Simulation summary

Compound & Space group & Case & Functional & Remark & net spin magnetisation per cell [μB] & Largest local spin magnetic moment μ_spin [μB] \\
\hline
LiNbO3-type LiTaO3 & - & Hf dopant on a Ta site, 1 in 8 & DFT (PBE) & doubtful & 0.999 & 0.083 \\
ordered CdS0.2Se0.8 & Cm, no. 8 & Ag dopant on a Cd site (site 2 of 5), 1 in 15 & WC & doubtful & 0.265 & 0.035 \\
ordered Mg0.2Zn0.8O & R3m, no. 160 & neutral Zn vacancy (site 4 of 4), 30-atom cell & PBEsol+D3(BJ) & - & 1.933 & 0.388 \\
TeSe5 & P1, no. 1 & neutral H in an interstitial position, 36-atom cell & PBE+D3(BJ) & doubtful: the moment doesn't fit the electron count, so bands are partly filled on this k-mesh & 0.749 & 0.153 \\
Ba3HfTi2O9 & Pmm2, no. 25 & neutral Hf-on-Ba antisite defect (site 2 of 2), 30-atom cell & DFT (PBE) & - & 2 & 0.275 \\
ferroelectric LiNbO3 & R3c & neutral Li vacancy, 40-atom cell & DFT (PBEsol) & - & 1 & 0.096 \\
HfZrSnSe6 & P3m1, no. 156 & As dopant on a Se site (site 1 of 6), 1 in 24 & optB86b-vdW & doubtful: the moment doesn't fit the electron count, so bands are partly filled on this k-mesh & 0.889 & 0.160 \\
stannite Cu2HgSiTe4 & I-42m & Sb substituting for Hg, 1 in 4 & AM05 & doubtful & 0.330 & 0.152 \\
ordered AlP0.75Sb0.25 & P1, no. 1 & Si dopant on a P site (site 2 of 3), 1 in 12 & DFT (PBEsol) & doubtful & 0.283 & 0.025 \\
InGa3Se3S & P3m1, no. 156 & Sn dopant on an In site, 1 in 4 & PBE+D3(BJ) & doubtful & 0.094 & 0.005 \\
monoclinic NaOH & P21/m, no. 11 & neutral Na vacancy, 24-atom cell & DFT (PBEsol) & - & 1 & 0.061 \\
AuBr & Fddd, no. 70 & S dopant on a Br site, under +2% of biaxial strain in the (110) plane, 1 in 16 & PBE+D3(BJ) & - & 1 & 0.675 \\
Mg4SnSi3N8 & C2 & neutral Mg vacancy (site 3 of 3), 32-atom cell & PBE+D3(BJ) & - & 2 & 0.493 \\
rutile TiO2 & P42/mnm & N substituting for O, 1 in 16 & DFT (PBEsol) & - & 1 & 0.457 \\
AlTaO4 & P2/c & Mo substituting for Ta, 1 in 4 & revTPSS & - & 1 & 0.787 \\
HfCl4 & P-1, no. 2 & S dopant on a Cl site (2-fold site), 1 in 24 & PBE+D3(BJ) & - & 1 & 0.473 \\